{"compound": "Co2Ni2As3P", "space_group": "Pmm2", "method": "PET-OMat-S (machine-learned potential)", "cell volume per atom [Å³/atom]": 14}
{"compound": "Bi3SbTe6", "space_group": "Cm", "system": "sheet, 1 layer", "method": "PBE+D4", "remark": "doubtful", "E_vac − E_VBM [eV]": 5.3}
{"compound": "cubic Co1 Ir3", "space_group": "Pm-3m", "method": "DFT-PBEsol", "E_f [eV atom⁻¹]": 0.0}
{"compound": "Si (001)", "system": "H-terminated 8.2 Å slab", "method": "DFT-PBEsol", "E_vac − E_VBM [eV]": 5.1}
{"compound": "beta-Si3N4 (0001)", "space_group": "P6_3/m", "system": "5.9 Å slab", "method": "DFT-PBEsol", "E_vac − E_VBM [eV]": 6.0}
{"compound": "orthorhombic Nb1 O8 Ta1 V1 W1 (010)", "space_group": "Imm2", "system": "10.2 Å slab", "method": "WC", "remark": "doubtful: it includes the strain energy of another functional's geometry", "E_surf [J/m^2]": 1.2}
{"compound": "cubic BaF2", "space_group": "Fm-3m", "system": "Y substituting for Ba, 1 in 8", "method": "DFT-r2SCAN", "length of lattice vector a [angstrom]": 6.105, "doped-site bond distance d_avg, averaged over the 8 nearest neighbours [angstrom]": 2.321, "relative change in mean atomic volume [%]": -3.912}
{"compound": "tetragonal N3 Ti2 V1 (001)", "space_group": "I4/mmm", "system": "12.5 Å slab", "method": "r²SCAN+rVV10", "remark": "doubtful: it includes the strain energy of another functional's geometry", "E_surf [J/m^2]": 1.5}
{"compound": "cubic CaF2", "system": "O-for-F substitution, substituted fraction x = 1/16", "method": "DFT-PBEsol", "remark": "doubtful", "maximum site-projected spin moment [μ_B]": 0.792}
{"compound": "monoclinic Al3 As1 P1 Sb1", "space_group": "Cm", "method": "DFT-PBEsol", "length of lattice vector a [angstrom]": 13.50, "b-axis lattice constant [angstrom]": 4.074, "unit-cell parameter c [angstrom]": 5.758}
{"compound": "tetragonal N2 Sc1 Y1 (110)", "space_group": "P4/mmm", "system": "11.7 Å slab", "method": "DFT-r2SCAN", "conduction band minimum below the vacuum level [eV]": 2.9}
{"compound": "monoclinic ordered SnS1.5Se0.5", "space_group": "Cm", "system": "atomically thin sheet, 2L", "method": "HSE06@PBE", "remark": "doubtful", "conduction band minimum below the vacuum level [eV]": 4.9}